Task: estimate the r2SCAN+rVV10 result for L21 Co2MnSn (110) on top of tetragonal TiAl (110).
Answer: work of separation per unit area 3.31 J m⁻², minimum distance across the interface d_min 2.37 Å and contact potential Vc 0.41 eV